{"compound": "clean Ru(0001)", "system": "S atom (in F3S; bonded to 3 F, and to 2 Ru of the surface) of reacted SF4 (split into F3S (on Ru) and F (on Ru)), adsorbed at an areal density of 0.99/nm²", "method": "RPBE ΔSCF on r2SCAN+rVV10 geometries", "remark": "not checked against measurements; other products may be lower", "S 2p3/2 binding energy shift relative to S bonded to 4 F in gas-phase SF4, with the work function of the adsorbate-free surface added [eV]": -6.19}
{"compound": "clean Si-Co-Si trilayer-terminated CoSi2(111)", "system": "S atom (bonded to C, and to Si of the surface) of intact adsorbed COS, adsorbed at an areal density of 0.91/nm²", "method": "RPBE ΔSCF on r2SCAN+rVV10 geometries", "remark": "not checked against measurements; at best metastable, as a reacted form is lower", "S 2p3/2 binding energy shift relative to S bonded to C in gas-phase COS (work function of the adsorbate-free surface added) [eV]": -3.62}